Calculated properties

| compound | system | theory | remark | ΔE$_{seg}$ from the 5th to the 3rd atomic layer (negative favours segregation) [eV] |
|---|---|---|---|---|
| H-covered GaN(0001)-2×2 with N adatoms | neutral Mg atom on Ga's site, 1.05 nm² cell | RPBE//r2SCAN+rVV10 | r2SCAN+rVV10 missed its lab check; the polar slab has an unscreened field | -0.57 |